First-principles data

When a two-dimensional crystal of monoclinic Hf3Zr2SSe9 [#8] (2 layers) is calculated with HSE12, the calculated minimum direct energy gap is 1.471 eV.

When hR24-WB3 is calculated with LAK, the density of states N(E) averaged over approximately EF ± 0.4 eV is 0.090 states/eV per atom.

When Zr4PtSi [P4/mcc] is calculated with r2SCAN, the lattice parameter along the a axis is 6.646 Å and the cell parameter along the c axis is 5.413 Å.

When TeAsCl [Cmc21] is calculated with HSE06+D3, the lattice parameter along the a axis is 3.870 Å, the cell length b is 6.703 Å, the cell parameter along the c axis is 12.44 Å, the crystallographic density Dx is 4.898 g/cm³, the mean nearest-neighbour distance is 2.743 Å and the mean As–neighbor distance (6 nearest neighbors) is 2.746 Å.

When the (10-10) surface of NbMo6 [R-3] (6.8 Å film) is calculated with HSE06, the calculated energy band gap is 0.00 eV.

When rhombohedral PtCu6 [#166] is calculated with r2SCAN, the E_f is -0.05 eV/atom.

We ran HSE06 on germanium at the tin position in orthorhombic SnTe [#62] (1 in 16) and found that its calculated width of the largest electronic gap close to EF is 0.524 eV and its calculated HOMO-LUMO gap is 0.524 eV. Measurements on undoped SnTe (rock salt) find a band gap of 0.18 eV (300 K, direct).

When Zr2WMo3 [R-3m] is calculated with PET-OMat-S (machine-learned potential), the E_f is -0.13 eV/atom.

When orthorhombic HfRuCoAl [#44] is calculated with HSE06, the calculated energy band gap is 0.57 eV.

When tetragonal NpIr2Si2 [#129] is calculated with optB88-vdW (remark: not the ground state), the density of states N(E) averaged over approximately EF ± 0.4 eV is 1.446 states/eV per atom, the DOS spin polarization near EF is 63.79 % and the highest spin moment of any atom is 3.496 Bohr magnetons.

When orthorhombic MgHg4S3Se2 [#22] is calculated with r2SCAN, the average volume per atom is 26.8 Å³/atom.

We ran MACE-MPA-0 (machine-learned potential) on tetragonal TiVC [#122] and found that its E_f is -0.57 eV/atom.

When indium at the tin position (next to 3 Si and 1 Sn) in monoclinic ordered Sn0.1875Ge0.0625Si0.75 [#8] (1 in 9) is calculated with PBEsol (remark: doubtful: the average over energy may be far from the value at the Fermi level itself, and can even change the other way), the density of states N(E) averaged over approximately EF ± 0.4 eV is 0.113 states/eV per atom.

We ran PBEsol on boron at the gallium position in tetragonal ordered In0.75Ga0.25P [#115] (1 in 4) and found that its substitution energy is 1.68 eV.

When a sheet of Sn3Ge2Se10 [C2/m] (2 layers) is calculated with HSE06+D3(BJ), the calculated minimum direct energy gap is 0.879 eV.

When tetragonal Ni6Sb [#123] is calculated with optB86b-vdW, the density of states N(E) averaged over approximately EF ± 0.4 eV is 1.379 states/eV per atom, the DOS spin polarization near EF is -30.63 % and the highest spin moment of any atom is 0.544 Bohr magnetons.

When triclinic Au2Ag2GaSn7 [#1] (far pair) is calculated with SevenNet-0 (machine-learned potential) (remark: doubtful), the pairwise interaction energy ΔE_int (positive = repulsive) is -0.018 eV.

We ran LDA on a (010)-oriented surface of monoclinic YS2 [#12] (4.3 Å film) and found that its ionization potential (IP) is 5.54 eV.

We ran r2SCAN on a (0001)-oriented surface of rhombohedral Au6CuSn12 [#148] (7.6 Å film) and found that its density of states N(E) averaged over approximately EF ± 0.2 eV is 0.407 states/eV per atom.

When cubic Ti2MoAu [#225] is calculated with EAM (force field), the K0 is 147 GPa.

When palladium at the platinum position (6-fold site) in monoclinic La3Pt4Ga4 [#12] (1 in 12) is calculated with r2SCAN, the density of states N(E) averaged over approximately EF ± 0.4 eV is 0.470 states/eV per atom.

When the neutral fluorine interstitial in orthorhombic RbBeCl3 [#36] (30-atom cell) is calculated with CAM-B3LYP, the calculated HOMO-LUMO gap is 5.373 eV, the net spin magnetization integrated over the cell is 1 Bohr magnetons and the highest spin moment of any atom is 0.418 Bohr magnetons.

When bismuth at the mercury position in orthorhombic ordered Hg0.25Zn0.75Te [#31] (1 in 4) is calculated with vdW-DF3-opt2 (remark: doubtful: it includes the strain energy of another functional's geometry), the substitution energy is 1.19 eV.

We ran r2SCAN on silicon at the carbon position (site 1 of 2) in monoclinic Zr5C4O [#12] (1 in 12) and found that its lattice parameter along the a axis is 5.825 Å, its cell length b is 3.363 Å, its cell parameter along the c axis is 13.81 Å, its mean distance between the dopant and its 6 nearest neighbours is 2.537 Å and its relative change in volume per atom is 3.428 %.